- zirconium disilicide (ZrSi<sub>2</sub>) (Cmcm), vacancy-mediated Y diffusion, substitutional on the Zr site, bound to V_Zr, lattice parameters c < a < b, chemical-potential bounds set by elemental phases or spontaneous vacancies, no competing compounds: r²SCAN (remark: this method missed its lab check; diffusion in real samples may be far faster) Zr-rich activation energy for diffusion via equilibrium vacancies 8.15 eV, Si-rich activation energy for diffusion via equilibrium vacancies 6.56 eV